DFT results

| formula | symmetry | case | theory | calculated band-gap energy [eV] | lab value |
|---|---|---|---|---|---|
| CoNi (001) | C2/m | slab thickness = 3.8 Å | PBEsol+DMFT | 0.00 | - |
| Hf₈Si (100) | I4/mmm | slab thickness = 18.6 Å | MS0 | 0.00 | - |
| LiHoSe₂ (11-20) | R-3m | slab thickness = 4.0 Å | HSE06 | 3.56 | - |
| ScMnRuSi₂ (100) | I-4m2 | slab thickness = 5.8 Å | HSEsol | 0.00 | - |
| Y₄Ga₂O (100) | I4/mmm | slab thickness = 6.7 Å | BEEF-vdW | 0.00 | - |
| VCr₄Al (101) | P4/mmm | slab thickness = 5.5 Å | PBEsol | 0.00 | - |
| orthorhombic gadolinium nickelate (100) | - | slab thickness = 5.5 Å | r²SCAN | 0.30 | - |
| C40 tantalum digermanide | P6₄22 | - | r²SCAN | 0.00 | band gap 0 eV (C40, a metal, no gap) |